With r²SCAN, we obtain for Hf2Mn3Fe (R-3m) (+1.5% biaxial strain in the (10-10) plane) a net magnetization of 0.8 μB per atom.